Calculated properties

[r²SCAN+rVV10] hydroxylated monoclinic HfO2 (001) facet with 7.6 μ-OH groups per nm², surface O atom (bonded to H and 2 Hf, and to Al of the adsorbate; 0.1 Å above the adsorbate-free surface's top heavy atom; one of 2 alike) beside reacted AlCl3 (split into AlCl2 (on Hf and O) and Cl (on Hf)), adsorbate coverage of 0.95 per nm² (remark: other products may be lower): bond distance R(O–H) = 0.96 angstrom, smallest bonded O–Hf distance = 2.25 angstrom, longest O–Hf bond length = 2.26 angstrom, O–Al(ads) bond length = 1.93 angstrom
[r²SCAN+rVV10] hydroxylated monoclinic ZrO2 (-111) facet with 4.5 μ-OH groups per nm², O atom (bonded to H and C; donating an H bond to O) of intact adsorbed EtCOOH, adsorbate coverage of 0.75 per nm² (remark: at best metastable, as a reacted form is lower; a bond of the surface opens): bond distance R(O–H) = 1.11 angstrom, bond distance R(O–C) = 1.28 angstrom, donated H-bond length (H···O) = 1.33 angstrom, vertical position with respect to the top non-H surface atom prior to adsorption = 1.8 angstrom